Relaxed structures from a DFT study of the reaction N-SiH2(NMe2)* + NH3 → N-SiH2(NH2)* + HNMe2 (co-reactant's ligand exchange; following N-H* + SiH2(NMe2)2 → N-SiH2(NMe2)* + HNMe2; the grafted Si is bonded to one NH of the surface) on β-Si3N4(0001) with 6.0 NH2 and 6.0 NH per nm²

They can include metastable forms, forms that only their symmetry keeps from distorting, and reference structures, such as a clean host or a free molecule. Many lattices were held, and may come from another functional. Learned potentials proposed many of the starting structures, and made any amorphous part.

A slab (2 C, 52 H, 70 N and 46 Si atoms), relaxed in r2SCAN+rVV10 with the first 60 atoms held:
170
Lattice="13.1581 0 0 -6.5791 11.3953 0 0 0 25" pbc="T T F"
H 10.907 0.976 6
H 6.859 1.361 6
H 1.971 1.461 6
H 4.328 4.775 6
H 0.28 5.159 6
H 8.55 5.26 6
H -2.251 8.573 6
H 6.859 8.958 6
H 1.971 9.058 6
H 4.546 1.866 6.36
H -0.657 2.727 6.36
H 9.269 3.005 6.359
H -2.033 5.664 6.36
H 5.922 6.525 6.36
H 2.689 6.803 6.359
H 4.546 9.463 6.36
H -0.657 10.323 6.36
H -3.89 10.602 6.359
N 8.772 0 7.197
Si 10.487 0.212 7.197
Si 7.731 1.379 7.197
Si 1.52 2.207 7.197
N -0.203 2.392 7.197
N 4.609 2.426 7.197
N 8.752 2.779 7.197
N 2.193 3.798 7.197
Si 3.908 4.011 7.197
Si 1.152 5.177 7.197
Si 8.099 6.006 7.197
N -1.97 6.225 7.197
N 6.376 6.191 7.197
N 2.173 6.577 7.197
N -4.386 7.597 7.197
Si -2.672 7.809 7.197
Si 7.731 8.975 7.197
Si 1.52 9.804 7.197
N -0.203 9.989 7.197
N 4.609 10.023 7.197
N -4.406 10.375 7.197
N 4.386 0 8.649
N 10.985 1.02 8.649
N 1.97 1.372 8.649
N 6.783 1.406 8.649
Si 5.059 1.591 8.649
Si -1.152 2.42 8.649
Si 9.251 3.586 8.649
N -2.193 3.799 8.649
N 4.406 4.818 8.649
N 0.203 5.205 8.649
N 8.549 5.171 8.649
Si -1.52 5.389 8.649
Si 5.427 6.218 8.649
Si 2.672 7.384 8.649
N 4.386 7.597 8.649
N -2.173 8.617 8.649
N 1.97 8.969 8.649
N 6.782 9.003 8.649
Si 5.059 9.188 8.649
Si -1.152 10.017 8.649
Si -3.908 11.183 8.649
Si 10.492 0.201 10.103
Si 7.739 1.39 10.102
Si 1.504 2.207 10.102
N -0.22 2.39 10.095
N 4.617 2.414 10.093
N 8.761 2.791 10.093
N 2.192 3.798 10.132
Si 3.913 3.998 10.1
Si 1.159 5.189 10.102
Si 8.087 6.006 10.101
N -1.961 6.211 10.094
N 6.362 6.189 10.093
N 2.182 6.589 10.094
N -4.385 7.598 10.132
Si -2.664 7.797 10.102
Si 7.739 8.988 10.1
Si 1.505 9.803 10.103
N -0.219 9.988 10.094
N 4.617 10.009 10.095
N -4.4 10.39 10.093
N 2.193 11.393 10.133
N 4.384 0.003 11.64
N 10.989 1 11.559
N 1.948 1.376 11.557
N 6.795 1.424 11.553
Si 5.076 1.588 11.553
Si -1.164 2.406 11.558
Si 9.248 3.6 11.555
N -2.191 3.798 11.645
N 4.411 4.801 11.554
N 0.217 5.223 11.557
N 8.533 5.173 11.554
Si -1.504 5.385 11.556
Si 5.42 6.205 11.554
Si 2.672 7.397 11.553
N 4.389 7.596 11.647
N -2.166 8.6 11.555
N 1.947 8.966 11.561
N 6.795 9.019 11.555
Si 5.076 9.184 11.555
Si -1.166 10.009 11.553
Si -3.913 11.201 11.554
N -0.161 2.42 12.941
N 4.56 2.45 12.934
N 8.757 2.724 12.936
N -2.016 6.25 12.937
N 6.425 6.22 12.935
N 2.197 6.512 12.942
N -0.164 10.031 12.934
N 4.551 10.047 12.936
N -4.399 10.321 12.935
Si 10.471 0.23 13.025
Si 7.72 1.369 13.02
Si 1.534 2.208 13.021
Si 3.897 4.019 13.014
Si 1.145 5.159 13.02
Si 8.12 6.005 13.018
Si -2.677 7.823 13.019
Si 7.732 8.958 13.011
Si 1.528 9.815 13.016
N 8.764 0.001 13.178
N 2.193 3.797 13.182
N -4.382 7.595 13.18
H 4.146 1.815 13.619
H 9.509 2.675 13.625
H -0.503 3.093 13.628
H -2.434 5.617 13.62
H 2.989 6.399 13.581
H 6.089 6.903 13.616
H 4.163 9.414 13.633
H -3.636 10.268 13.613
H -0.501 10.718 13.611
H 1.868 7.933 14.284
N 10.897 1.111 14.445
N 6.717 1.306 14.418
N 2.101 1.374 14.424
N 4.34 4.932 14.416
N 0.145 5.104 14.426
N 8.68 5.173 14.423
N -2.24 8.729 14.422
N 1.992 8.936 14.437
N 6.723 8.898 14.415
H 1.797 0.418 14.55
H 5.323 5.136 14.539
H -0.522 5.855 14.545
H -1.263 8.956 14.55
H 6.08 9.67 14.53
H 11.877 1.319 14.582
H 6.056 2.055 14.571
H 8.377 4.218 14.558
H 10.486 0.676 15.268
H 7.178 1.02 15.271
H 2.03 1.903 15.284
H 3.92 4.602 15.276
H 0.649 4.924 15.285
H 8.626 5.707 15.281
H -2.662 8.407 15.283
H 7.224 8.712 15.275
H 4.476 8.895 15.998
Si 1.764 9.451 16.049
H 0.612 10.375 16.235
H 5.216 10.371 16.64
N 3.109 10.342 16.671
H 1.508 8.209 16.842
C 4.387 9.661 16.774
H 8.538 0.433 17.604
H 10.289 0.708 17.653
C 2.927 11.333 17.714
H 4.522 9.173 17.754
H 2.976 10.9 18.727

A slab (2 C, 52 H, 70 N and 46 Si atoms), relaxed in r2SCAN+rVV10 with the first 60 atoms held:
170
Lattice="13.1581 0 0 -6.5791 11.3953 0 0 0 25" pbc="T T F"
H 10.907 0.976 6
H 6.859 1.361 6
H 1.971 1.461 6
H 4.328 4.775 6
H 0.28 5.159 6
H 8.55 5.26 6
H -2.251 8.573 6
H 6.859 8.958 6
H 1.971 9.058 6
H 4.546 1.866 6.36
H -0.657 2.727 6.36
H 9.269 3.005 6.359
H -2.033 5.664 6.36
H 5.922 6.525 6.36
H 2.689 6.803 6.359
H 4.546 9.463 6.36
H -0.657 10.323 6.36
H -3.89 10.602 6.359
N 8.772 0 7.197
Si 10.487 0.212 7.197
Si 7.731 1.379 7.197
Si 1.52 2.207 7.197
N -0.203 2.392 7.197
N 4.609 2.426 7.197
N 8.752 2.779 7.197
N 2.193 3.798 7.197
Si 3.908 4.011 7.197
Si 1.152 5.177 7.197
Si 8.099 6.006 7.197
N -1.97 6.225 7.197
N 6.376 6.191 7.197
N 2.173 6.577 7.197
N -4.386 7.597 7.197
Si -2.672 7.809 7.197
Si 7.731 8.975 7.197
Si 1.52 9.804 7.197
N -0.203 9.989 7.197
N 4.609 10.023 7.197
N -4.406 10.375 7.197
N 4.386 0 8.649
N 10.985 1.02 8.649
N 1.97 1.372 8.649
N 6.783 1.406 8.649
Si 5.059 1.591 8.649
Si -1.152 2.42 8.649
Si 9.251 3.586 8.649
N -2.193 3.799 8.649
N 4.406 4.818 8.649
N 0.203 5.205 8.649
N 8.549 5.171 8.649
Si -1.52 5.389 8.649
Si 5.427 6.218 8.649
Si 2.672 7.384 8.649
N 4.386 7.597 8.649
N -2.173 8.617 8.649
N 1.97 8.969 8.649
N 6.782 9.003 8.649
Si 5.059 9.188 8.649
Si -1.152 10.017 8.649
Si -3.908 11.183 8.649
Si 10.493 0.2 10.102
Si 7.739 1.39 10.102
Si 1.505 2.208 10.101
N -0.22 2.391 10.095
N 4.619 2.414 10.094
N 8.76 2.792 10.094
N 2.193 3.799 10.131
Si 3.914 3.998 10.101
Si 1.159 5.189 10.102
Si 8.086 6.006 10.102
N -1.962 6.211 10.094
N 6.36 6.19 10.095
N 2.182 6.591 10.095
N -4.386 7.596 10.131
Si -2.665 7.797 10.101
Si 7.739 8.986 10.101
Si 1.506 9.803 10.103
N -0.218 9.988 10.091
N 4.617 10.008 10.097
N -4.4 10.389 10.093
N 2.193 11.394 10.132
Si -1.167 10.008 11.548
N 4.384 0.002 11.637
N 10.99 1 11.556
N 1.949 1.377 11.555
N 6.797 1.421 11.555
Si 5.078 1.586 11.553
Si -1.164 2.406 11.556
Si 9.246 3.601 11.556
N -2.193 3.797 11.646
N 4.412 4.8 11.556
N 0.215 5.219 11.556
N 8.532 5.175 11.556
Si -1.506 5.384 11.555
Si 5.418 6.205 11.556
Si 2.669 7.401 11.556
N -2.168 8.6 11.553
N 1.95 8.971 11.561
N 6.797 9.015 11.556
Si 5.078 9.183 11.558
Si -3.912 11.201 11.552
N 4.388 7.596 11.652
N -0.159 2.419 12.938
N 4.562 2.446 12.936
N 8.753 2.724 12.937
N 6.424 6.22 12.939
N -2.016 6.251 12.936
N 2.182 6.515 12.939
N -0.162 10.03 12.923
N 4.572 10.053 12.939
N -4.398 10.325 12.934
Si 10.48 0.228 13.022
Si 7.723 1.362 13.021
Si 1.535 2.206 13.019
Si 3.898 4.016 13.014
Si 1.143 5.155 13.017
Si 8.12 6.01 13.018
Si -2.677 7.825 13.017
Si 7.73 8.965 13.016
Si 1.528 9.817 13.019
N 8.776 -0.001 13.178
N 2.193 3.795 13.182
N -4.383 7.599 13.18
H 4.145 1.811 13.618
H 9.511 2.677 13.62
H -0.503 3.091 13.625
H -2.437 5.619 13.618
H 2.961 6.428 13.594
H 6.09 6.907 13.617
H -3.639 10.277 13.615
H -0.507 10.697 13.615
H 4.265 9.432 13.685
H 1.693 7.957 14.347
N 10.91 1.131 14.429
N 6.726 1.286 14.426
N 2.099 1.373 14.424
N 4.343 4.918 14.421
N 0.145 5.097 14.425
N 8.681 5.176 14.423
N -2.231 8.728 14.421
N 1.938 8.942 14.449
N 6.748 8.893 14.434
H 5.328 5.122 14.537
H 1.792 0.418 14.551
H 11.891 1.323 14.579
H 6.06 2.03 14.578
H 8.374 4.222 14.557
H -0.528 5.842 14.55
H -1.248 8.929 14.553
H 6.075 9.624 14.623
H 10.459 0.805 15.275
H 7.209 1.025 15.276
H 2.027 1.904 15.282
H 3.936 4.567 15.28
H 0.64 4.898 15.284
H 8.631 5.709 15.282
H -2.657 8.405 15.28
H 7.265 8.648 15.269
H 3.919 7.224 15.617
Si 2.318 9.473 16.021
H 2.134 10.937 16.184
H 5.441 7.657 16.379
N 3.975 9.169 16.424
C 4.353 7.764 16.463
H 1.422 8.761 16.985
H 5.714 9.91 17.337
H 4.031 7.269 17.396
H 4.311 10.99 17.413
C 4.623 9.943 17.464
H 4.401 9.573 18.48

A slab (2 C, 52 H, 70 N and 46 Si atoms), relaxed in r2SCAN+rVV10 with the first 60 atoms held:
170
Lattice="13.1581 0 0 -6.5791 11.3953 0 0 0 25" pbc="T T F"
H 10.907 0.976 6
H 6.859 1.361 6
H 1.971 1.461 6
H 4.328 4.775 6
H 0.28 5.159 6
H 8.55 5.26 6
H -2.251 8.573 6
H 6.859 8.958 6
H 1.971 9.058 6
H 4.546 1.866 6.36
H -0.657 2.727 6.36
H 9.269 3.005 6.359
H -2.033 5.664 6.36
H 5.922 6.525 6.36
H 2.689 6.803 6.359
H 4.546 9.463 6.36
H -0.657 10.323 6.36
H -3.89 10.602 6.359
N 8.772 0 7.197
Si 10.487 0.212 7.197
Si 7.731 1.379 7.197
Si 1.52 2.207 7.197
N -0.203 2.392 7.197
N 4.609 2.426 7.197
N 8.752 2.779 7.197
N 2.193 3.798 7.197
Si 3.908 4.011 7.197
Si 1.152 5.177 7.197
Si 8.099 6.006 7.197
N -1.97 6.225 7.197
N 6.376 6.191 7.197
N 2.173 6.577 7.197
N -4.386 7.597 7.197
Si -2.672 7.809 7.197
Si 7.731 8.975 7.197
Si 1.52 9.804 7.197
N -0.203 9.989 7.197
N 4.609 10.023 7.197
N -4.406 10.375 7.197
N 4.386 0 8.649
N 10.985 1.02 8.649
N 1.97 1.372 8.649
N 6.783 1.406 8.649
Si 5.059 1.591 8.649
Si -1.152 2.42 8.649
Si 9.251 3.586 8.649
N -2.193 3.799 8.649
N 4.406 4.818 8.649
N 0.203 5.205 8.649
N 8.549 5.171 8.649
Si -1.52 5.389 8.649
Si 5.427 6.218 8.649
Si 2.672 7.384 8.649
N 4.386 7.597 8.649
N -2.173 8.617 8.649
N 1.97 8.969 8.649
N 6.782 9.003 8.649
Si 5.059 9.188 8.649
Si -1.152 10.017 8.649
Si -3.908 11.183 8.649
Si 10.493 0.2 10.102
Si 7.738 1.39 10.102
Si 1.505 2.208 10.102
N -0.219 2.392 10.095
N 4.618 2.415 10.093
N 8.76 2.792 10.094
N 2.193 3.799 10.133
Si 3.914 3.999 10.101
Si 1.159 5.189 10.102
Si 8.087 6.007 10.101
N -1.961 6.211 10.094
N 6.361 6.189 10.093
N 2.183 6.59 10.094
N -4.385 7.598 10.132
Si -2.664 7.797 10.102
Si 7.739 8.988 10.101
Si 1.505 9.803 10.102
N -0.219 9.99 10.092
N 4.618 10.009 10.095
N -4.4 10.39 10.093
N 2.193 11.394 10.132
N 4.383 0.004 11.638
N 10.993 0.999 11.557
N 1.948 1.377 11.556
N 6.795 1.424 11.555
Si 5.076 1.588 11.554
Si -1.163 2.406 11.557
Si 9.247 3.601 11.555
N -2.192 3.797 11.646
N 4.414 4.8 11.556
N 0.218 5.222 11.558
N 8.533 5.175 11.555
Si -1.504 5.384 11.556
Si 5.42 6.205 11.555
Si 2.672 7.4 11.553
N 4.39 7.596 11.648
N -2.166 8.6 11.555
N 1.947 8.969 11.559
N 6.797 9.02 11.557
Si 5.078 9.184 11.556
Si -1.168 10.01 11.55
Si -3.913 11.201 11.554
N -0.158 2.422 12.939
N 4.565 2.448 12.939
N 8.753 2.727 12.937
N -2.016 6.249 12.936
N 6.426 6.222 12.936
N 2.197 6.511 12.939
N -0.165 10.038 12.926
N 4.556 10.046 12.938
N -4.398 10.322 12.936
Si 10.474 0.228 13.022
Si 7.722 1.367 13.02
Si 1.536 2.207 13.021
Si 3.901 4.019 13.016
Si 1.147 5.157 13.019
Si 8.121 6.008 13.019
Si -2.675 7.824 13.02
Si 7.732 8.96 13.016
Si 1.525 9.82 13.014
N 8.771 0.004 13.173
N 2.196 3.796 13.183
N -4.38 7.597 13.182
H 4.144 1.814 13.62
H 9.51 2.68 13.621
H -0.5 3.098 13.623
H -2.435 5.617 13.62
H 2.984 6.408 13.585
H 6.091 6.908 13.615
H 4.159 9.41 13.628
H -3.637 10.273 13.616
H -0.506 10.714 13.611
H 1.83 7.935 14.245
N 10.911 1.126 14.428
N 6.73 1.288 14.431
N 2.101 1.375 14.425
N 4.343 4.931 14.419
N 0.148 5.103 14.426
N 8.68 5.175 14.424
N -2.227 8.723 14.425
N 1.985 8.934 14.419
N 6.726 8.895 14.42
H 5.326 5.137 14.539
H -0.523 5.85 14.55
H 6.067 9.652 14.545
H 1.795 0.42 14.555
H 11.89 1.335 14.57
H 6.06 2.028 14.582
H 8.371 4.221 14.558
H -1.247 8.939 14.553
H 10.465 0.808 15.28
H 7.227 1.05 15.28
H 2.037 1.907 15.283
H 3.931 4.592 15.279
H 0.643 4.903 15.285
H 8.622 5.709 15.281
H -2.646 8.399 15.287
H 7.22 8.69 15.279
H 4.602 7.638 16.042
Si 1.91 9.363 16.076
H 2.422 10.751 16.22
H 0.532 9.281 16.642
H 4.649 9.321 16.606
H 2.561 6.254 16.669
C 4.297 8.314 16.858
N 2.859 8.326 17.068
C 2.347 7.02 17.436
H 1.264 7.064 17.581
H 4.813 7.998 17.774
H 2.8 6.682 18.377

A slab (2 C, 52 H, 70 N and 46 Si atoms), relaxed in r2SCAN+rVV10 with the first 60 atoms held:
170
Lattice="13.1581 0 0 -6.5791 11.3953 0 0 0 25" pbc="T T F"
H 10.907 0.976 6
H 6.859 1.361 6
H 1.971 1.461 6
H 4.328 4.775 6
H 0.28 5.159 6
H 8.55 5.26 6
H -2.251 8.573 6
H 6.859 8.958 6
H 1.971 9.058 6
H 4.546 1.866 6.36
H -0.657 2.727 6.36
H 9.268 3.005 6.359
H -2.033 5.664 6.36
H 5.922 6.525 6.36
H 2.69 6.803 6.359
H 4.546 9.463 6.36
H -0.657 10.323 6.36
H -3.89 10.602 6.359
N 8.772 0 7.197
Si 10.487 0.212 7.197
Si 7.731 1.378 7.197
Si 1.52 2.207 7.197
N -0.203 2.392 7.197
N 4.609 2.426 7.197
N 8.752 2.779 7.197
N 2.193 3.798 7.197
Si 3.908 4.011 7.197
Si 1.152 5.177 7.197
Si 8.099 6.006 7.197
N -1.97 6.225 7.197
N 6.376 6.19 7.197
N 2.173 6.577 7.197
N -4.386 7.597 7.197
Si -2.672 7.809 7.197
Si 7.731 8.975 7.197
Si 1.52 9.804 7.197
N -0.203 9.989 7.197
N 4.609 10.023 7.197
N -4.406 10.375 7.197
N 4.386 0 8.649
N 10.985 1.02 8.649
N 1.97 1.372 8.649
N 6.782 1.406 8.649
Si 5.059 1.591 8.649
Si -1.152 2.42 8.649
Si 9.251 3.586 8.649
N -2.193 3.798 8.649
N 4.406 4.818 8.649
N 0.203 5.205 8.649
N 8.549 5.171 8.649
Si -1.52 5.39 8.649
Si 5.427 6.218 8.649
Si 2.672 7.384 8.649
N 4.386 7.597 8.649
N -2.173 8.617 8.649
N 1.97 8.969 8.649
N 6.782 9.003 8.649
Si 5.059 9.188 8.649
Si -1.152 10.017 8.649
Si -3.908 11.183 8.649
Si 10.492 0.201 10.1
Si 7.738 1.389 10.102
Si 1.506 2.208 10.102
N -0.219 2.392 10.094
N 4.619 2.414 10.096
N 8.76 2.791 10.094
N 2.192 3.799 10.132
Si 3.914 3.998 10.102
Si 1.158 5.19 10.102
Si 8.085 6.007 10.102
N -1.962 6.211 10.094
N 6.36 6.191 10.094
N 2.181 6.591 10.095
N -4.386 7.597 10.131
Si -2.665 7.797 10.101
Si 7.739 8.987 10.101
Si 1.505 9.803 10.105
N -0.219 9.988 10.094
N 4.617 10.01 10.094
N -4.4 10.39 10.094
N 2.193 11.393 10.132
N 4.384 0.003 11.645
N 10.991 1.003 11.552
N 1.953 1.377 11.555
N 6.798 1.416 11.556
Si 5.08 1.588 11.558
Si -1.163 2.409 11.555
Si 9.243 3.6 11.556
N 10.963 3.797 11.647
N 4.41 4.803 11.555
N 0.215 5.222 11.557
N 8.53 5.174 11.555
Si -1.507 5.384 11.556
Si 5.416 6.206 11.555
Si 2.669 7.4 11.556
N -2.169 8.601 11.554
N 1.946 8.97 11.564
N 6.795 9.016 11.555
Si 5.077 9.185 11.554
Si -1.167 10.008 11.552
Si -3.913 11.2 11.555
N 4.387 7.599 11.65
N -0.153 2.426 12.933
N 4.576 2.456 12.94
N 8.745 2.727 12.938
N -2.023 6.25 12.936
N 6.42 6.218 12.937
N 2.188 6.516 12.942
N -0.163 10.028 12.933
N 4.567 10.059 12.933
N -4.406 10.322 12.937
Si 10.477 0.236 13.017
Si 7.72 1.363 13.026
Si 1.541 2.209 13.018
Si 3.903 4.022 13.018
Si 1.146 5.157 13.017
Si 8.114 6.005 13.018
Si -2.688 7.822 13.014
Si 7.722 8.961 13.018
Si 1.528 9.815 13.024
N 2.198 3.799 13.182
N 8.767 7.596 13.182
N 2.197 11.394 13.18
H 4.18 1.823 13.636
H 9.501 2.682 13.624
H -0.494 3.104 13.617
H -2.446 5.616 13.616
H 2.973 6.417 13.591
H 6.08 6.898 13.618
H 4.22 9.419 13.644
H -3.648 10.275 13.619
H -0.501 10.716 13.609
H 1.806 7.942 14.343
N 10.913 1.16 14.408
N 6.746 1.26 14.438
N 2.101 1.377 14.425
N 4.335 4.938 14.42
N 0.142 5.097 14.422
N 8.676 5.175 14.425
N -2.237 8.732 14.411
N 6.719 8.893 14.427
H 11.894 1.366 14.538
H -0.532 5.842 14.539
N 1.962 8.944 14.454
H -1.253 8.954 14.496
H 1.789 0.423 14.554
H 8.368 4.221 14.561
H 5.315 5.141 14.56
H 6.089 9.667 14.589
H 6.107 2.002 14.68
H 7.199 0.824 15.234
H 10.485 0.834 15.264
H 2.027 1.91 15.281
H 3.892 4.632 15.277
H 0.64 4.912 15.283
H 8.617 5.71 15.282
H -2.622 8.393 15.283
H 7.216 8.648 15.274
Si 2.437 9.466 16.004
H 3.756 10.154 16.032
H -0.295 9.409 16.323
N 1.366 10.628 16.708
H 2.543 8.221 16.823
H -0.702 11.06 16.801
C -0.004 10.231 16.981
H 9.456 0.513 17.406
C 8.421 0.245 17.631
H 7.812 1.156 17.552
H -0.136 9.896 18.023
H 1.8 11.308 18.681

A slab (2 C, 55 H, 71 N and 46 Si atoms), relaxed in r2SCAN+rVV10 with the first 60 atoms held:
174
Lattice="13.1581 0 0 -6.5791 11.3953 0 0 0 27.5" pbc="T T F"
H 10.907 0.976 6
H 6.859 1.361 6
H 1.971 1.461 6
H 4.328 4.775 6
H 0.28 5.159 6
H 8.55 5.26 6
H -2.251 8.573 6
H 6.859 8.958 6
H 1.971 9.058 6
H 4.546 1.866 6.36
H -0.657 2.727 6.36
H 9.268 3.005 6.359
H -2.033 5.664 6.36
H 5.922 6.525 6.36
H 2.69 6.803 6.359
H 4.546 9.463 6.36
H -0.657 10.323 6.36
H -3.89 10.602 6.359
N 8.772 0 7.197
Si 10.487 0.212 7.197
Si 7.731 1.378 7.197
Si 1.52 2.207 7.197
N -0.203 2.392 7.197
N 4.609 2.426 7.197
N 8.752 2.779 7.197
N 2.193 3.798 7.197
Si 3.908 4.011 7.197
Si 1.152 5.177 7.197
Si 8.099 6.006 7.197
N -1.97 6.225 7.197
N 6.376 6.19 7.197
N 2.173 6.577 7.197
N -4.386 7.597 7.197
Si -2.672 7.809 7.197
Si 7.731 8.975 7.197
Si 1.52 9.804 7.197
N -0.203 9.989 7.197
N 4.609 10.023 7.197
N -4.406 10.375 7.197
N 4.386 0 8.649
N 10.985 1.02 8.649
N 1.97 1.372 8.649
N 6.782 1.406 8.649
Si 5.059 1.591 8.649
Si -1.152 2.42 8.649
Si 9.251 3.586 8.649
N -2.193 3.798 8.649
N 4.406 4.818 8.649
N 0.203 5.205 8.649
N 8.549 5.171 8.649
Si -1.52 5.39 8.649
Si 5.427 6.218 8.649
Si 2.672 7.384 8.649
N 4.386 7.597 8.649
N -2.173 8.617 8.649
N 1.97 8.969 8.649
N 6.782 9.003 8.649
Si 5.059 9.188 8.649
Si -1.152 10.017 8.649
Si -3.908 11.183 8.649
Si 10.493 0.2 10.103
Si 7.738 1.39 10.103
Si 1.505 2.208 10.102
N -0.219 2.392 10.095
N 4.617 2.414 10.094
N 8.761 2.792 10.095
N 2.193 3.799 10.133
Si 3.914 3.998 10.101
Si 1.159 5.189 10.102
Si 8.086 6.007 10.102
N -1.962 6.211 10.095
N 6.361 6.19 10.094
N 2.183 6.589 10.094
N -4.386 7.598 10.132
Si -2.665 7.797 10.102
Si 7.738 8.988 10.101
Si 1.505 9.804 10.101
N -0.219 9.989 10.093
N 4.617 10.009 10.096
N -4.4 10.39 10.094
N 2.193 11.394 10.131
N 4.383 0.003 11.641
N 10.993 0.999 11.558
N 1.95 1.376 11.556
N 6.795 1.424 11.556
Si 5.077 1.587 11.555
Si -1.163 2.407 11.557
Si 9.247 3.601 11.557
N -2.192 3.798 11.648
N 4.414 4.8 11.556
N 0.217 5.222 11.557
N 8.532 5.175 11.556
Si -1.504 5.385 11.557
Si 5.419 6.206 11.555
Si 2.67 7.399 11.552
N 4.388 7.596 11.648
N -2.167 8.6 11.555
N 1.947 8.968 11.557
N 6.796 9.019 11.557
Si 5.076 9.184 11.556
Si -1.167 10.009 11.551
Si -3.913 11.2 11.554
N -0.156 2.422 12.939
N 4.565 2.447 12.94
N 8.754 2.728 12.939
N 6.424 6.222 12.937
N -2.016 6.25 12.938
N 2.195 6.511 12.94
N -0.164 10.033 12.928
N 4.556 10.047 12.938
N -4.4 10.323 12.937
Si 10.474 0.229 13.023
Si 7.722 1.367 13.022
Si 1.537 2.207 13.02
Si 3.902 4.018 13.016
Si 1.147 5.155 13.018
Si 8.12 6.008 13.019
Si -2.677 7.825 13.02
Si 7.73 8.96 13.016
Si 1.527 9.819 13.01
N 8.771 0.003 13.17
N 2.197 3.796 13.182
N -4.382 7.598 13.182
H 4.142 1.813 13.62
H 9.512 2.677 13.621
H -0.499 3.097 13.624
H -2.438 5.618 13.62
H 2.984 6.407 13.584
H 6.089 6.909 13.615
H 4.162 9.411 13.631
H -3.638 10.271 13.615
H -0.504 10.709 13.613
H 1.825 7.937 14.254
N 10.913 1.126 14.429
N 6.733 1.286 14.434
N 2.102 1.375 14.424
N 4.344 4.929 14.42
N 0.148 5.099 14.425
N 8.677 5.176 14.426
N -2.234 8.726 14.425
N 1.988 8.936 14.418
N 6.725 8.894 14.421
H 5.328 5.134 14.536
H -0.524 5.845 14.549
H 1.798 0.419 14.553
H 11.891 1.338 14.566
H 6.058 2.024 14.581
H 8.372 4.221 14.556
H -1.255 8.938 14.56
H 6.07 9.654 14.552
H 10.47 0.815 15.285
H 7.228 1.056 15.287
H 2.034 1.906 15.283
H 3.939 4.578 15.28
H 0.644 4.9 15.284
H 8.607 5.709 15.284
H -2.663 8.405 15.283
H 7.223 8.685 15.277
H 4.568 7.737 16.014
Si 1.905 9.416 16.06
H 2.457 10.785 16.184
H 2.514 6.342 16.491
H 0.522 9.375 16.618
H 4.633 9.371 16.708
C 4.268 8.352 16.877
N 2.826 8.368 17.084
C 2.303 7.033 17.327
H 1.22 7.071 17.475
H 4.774 7.956 17.768
H 2.755 6.605 18.232
H 2.564 9.787 18.857
N 2.36 10.624 19.403
H 1.601 10.387 20.033
H 3.17 10.809 19.985
